[transition-state theory on r2SCAN+rVV10] clean (0001) surface of ruthenium, reaction [C4H9S]* + Ru(EtCp)(dmpd) → dmpd* + [C4H9S]Ru(EtCp) (Ru(EtCp)(dmpd) = (2,4-dimethylpentadienyl)(ethylcyclopentadienyl)ruthenium) at a full inhibitor layer of butanethiol (bound by BuSH → C4H9S* + ½ H2; 5.7 per nm²), 1.57 nm² cell, gas at 10 Pa (remark: not checked against measurements; from a constrained structure, not a true saddle; with estimated vibrations): log10 of the prefactor of the reaction from the adsorbed state in s⁻¹ (250 °C) = 14.0, log10 of the rate constant of the reaction from the adsorbed state in s⁻¹ (250 °C) = -52.7